DFT results

r2SCAN run on W substituting for Si at the (113) twin boundary in C54 TiSi2, substituting for Si 0.6 Å from the boundary plane, one solute atom per 0.72 nm², with a the shortest axis and c the longest (remark: not checked against measurements) finished: E_seg relative to a substitutional site in bulk TiSi2 (negative if bound) = -1.08 eV